rock-salt YS (Fm-3m, No. 225)
functional: RPA on RPBE's orbitals, for r²SCAN+rVV10's lowest face
surface energy in the random phase approximation: 0.82 J m⁻²

La3Ni (Pnma)
functional: r2SCAN
crystallographic density Dx: 6.47 g/cm^3
formation energy ΔEcp relative to the most competing phases: 0 meV atom⁻¹
crystal binding energy relative to isolated atoms: 4.28 eV atom⁻¹
Fermi-level density of states: 1.08 per eV per atom